PBEsol on r2SCAN geometries gives Si migration by the vacancy mechanism in NbN (P-6m2) (on N's site, paired with a vacancy of N) (remark: the same calculation in r2SCAN missed its lab check) an activation energy of diffusion at a fixed vacancy concentration of 2.99 eV.
r2SCAN predicts that Co diffusing by the vacancy mechanism in titanium carbide (Fm-3m) (on Ti's site, paired with a vacancy of Ti) (remark: this method missed its lab check; an upper bound; a lower path may be missing) has an activation energy of diffusion at a fixed vacancy concentration of 4.75 eV.
r2SCAN gives Al diffusing by the vacancy mechanism in tantalum hemicarbide (P-3m1) (on Ta's site, paired with a vacancy of Ta) (remark: this method missed its lab check) an activation energy of diffusion at a fixed vacancy concentration of 2.90 eV.
optB86b-vdW on r2SCAN geometries gives W diffusing by the vacancy mechanism in diniobium nitride (P-31m) (on Nb's site, paired with a vacancy of Nb) (remark: the same calculation in r2SCAN missed its lab check) an activation energy of diffusion at a fixed vacancy concentration of 3.38 eV.